r²SCAN predicts that Sr4Ga3 (P-3, #147) has a bulk modulus B of 25 GPa. r²SCAN gives MnNi2 (Cmcm, #63) an average Bader volume of Mn of 10.6 Å^3 and an average Bader volume of Ni of 12.0 Å^3. r2SCAN+U gives MgFe4(PO4)4 (P1, #1) an average Bader volume of Mg of 5.5 Å^3, an average Bader volume of Fe of 11.1 Å^3, an average Bader volume of P of 2.8 Å^3 and an average Bader volume of O of 17.7 Å^3. r2SCAN shifted to the HSE06 gap gives Ti2Ru3As2 (R3m, #160) a refractive index in the long-wavelength limit of 4.90, an electronic part of the relative permittivity (ε_el) of 24.0, an optical constant n at 589 nm of 6.56, a birefringence in the long-wavelength limit of 0.048, an optical anisotropy Δn (589 nm) of 0.439 and a direct optical absorption onset E_onset at 1 μm⁻¹ of 1.04 eV. r2SCAN+U+rVV10 predicts that Tl3Co2Br8 (P-1) has an average Bader volume of Tl of 31.4 Å^3, an average Bader volume of Co of 13.6 Å^3 and an average Bader volume of Br of 37.0 Å^3. r²SCAN predicts that ordered YSb0.2P0.8 (R-3m, #166) has a minimum Y–P interatomic distance of 2.82 angstrom and a minimum Y–Sb interatomic distance of 3.08 angstrom. r2SCAN+rVV10 predicts that Mg5(CO3)4(OH)2·4H2O (P2_1/c, #14) has an electron occupation of the 1s subshell per hydrogen atom of 0.3, a H 1s-band center vs. VBM (occupied states) of -6.93 eV, an electron occupation of the 2p subshell per carbon atom of 1.4, a C 2p-band center vs. VBM (occupied states) of -5.93 eV, an electron occupation of the 2p subshell per oxygen atom of 5.0 and an O 2p-band center vs. VBM (occupied states) of -3.36 eV. r²SCAN gives Y2Si9B36C (Cm) an elastic stiffness constant C46 of 7.5 GPa.